{"formula": "L12 LaPb3", "sg": "Pm-3m", "xc": "PET-OMat-S (machine-learned potential)", "shear modulus (Hill average) [GPa]": 17.78, "Young's modulus (Hill average) [GPa]": 47.05, "elastic constant C11 [GPa]": 64.54, "elastic constant C12 [GPa]": 34.15, "elastic constant C44 [GPa]": 19.76, "Poisson's ratio (Hill average)": 0.323}
{"formula": "CeLaZn₄", "sg": "No. 44", "case": "ε_biax = -0.75% in the (001) plane", "xc": "DFT (PBEsol)", "remark": "doubtful", "density of states within about 0.2 eV of the Fermi level [states/eV per atom]": 1.528, "spin polarisation near the Fermi level [%]": 28.52}
{"formula": "ordered Cs₀.₅Na₀.₅NbO₃", "sg": "No. 123", "xc": "MACE-MPA-0 (machine-learned potential)", "volume [Å³/atom]": 14}
{"formula": "Ti3CoPd2Ge3", "sg": "Amm2", "xc": "DFT (PBEsol)", "density of states within about 0.2 eV of the Fermi level [states/eV per atom]": 0.780}
{"formula": "PrYO₂F₂", "sg": "No. 160", "xc": "SevenNet-0 (machine-learned potential)", "elastic constant C44 [GPa]": 62.41, "Poisson's ratio (Hill average)": 0.300, "longitudinal speed of sound in a polycrystal [km/s]": 5.768, "transverse speed of sound in a polycrystal [km/s]": 3.082, "elastic Debye temperature [K]": 419.5}
{"formula": "Zr₂Nb₄C₃N₃", "sg": "No. 156", "case": "ε_biax = -2.4% in the (101̄0) plane", "xc": "SevenNet-0 (machine-learned potential)", "energy relative to the unstrained cell [meV/atom]": 16.68, "mean in-plane stress, positive in tension [GPa]": -9.553}
{"formula": "PtIrAlAs", "sg": "No. 31", "xc": "MACE-MPA-0 (machine-learned potential)", "volume [Å³/atom]": 16}
{"formula": "2H-SiC", "sg": "No. 186", "case": "uniaxially strained by +1% along [0001]", "xc": "DFT (PBE)", "energy relative to the unstrained cell [meV/atom]": 1.681, "uniaxial stress, positive in tension [GPa]": 5.160}
{"formula": "HfNbO4", "sg": "I-4m2", "xc": "DFT (PBEsol)", "remark": "without LO-TO splitting", "top optical phonon [cm-1]": 624}
{"formula": "ordered Sn₀.₅Ge₀.₂₅Si₀.₂₅O₂", "sg": "No. 6", "case": "ε_biax = +0.75% in the (001) plane", "xc": "DFT (PBEsol)", "calculated smallest direct gap [eV]": 1.393}
{"formula": "SnZn₃O₄", "sg": "No. 12", "xc": "PBE+D3(BJ)", "remark": "doubtful: it includes the strain energy of another functional's geometry", "energy of formation [eV/atom]": -1.2}
{"formula": "ordered ZrSe₀.₅Te₁.₅", "sg": "No. 6", "xc": "PBE+D3(BJ)", "density of states within about 0.4 eV of the Fermi level [states/eV per atom]": 0.308}